r2SCAN meta-GGA predicts that Cr3Si-type Mo3Al (external pressure of 12 GPa) has a D(E) averaged from about 0.2 eV below to about 0.2 eV above EF of 0.383 states/eV per atom.